| Formula | Symmetry | Functional | Remark | Energy of mixing from Cu3VS2Te2 and Cu3VS2Se2 in the Cmm2 structure [meV/atom] |
|---|---|---|---|---|
| monoclinic Cu6V2S4TeSe3 | #8 | HSE06 | doubtful: it includes the strain energy of another functional's geometry | -0.002 |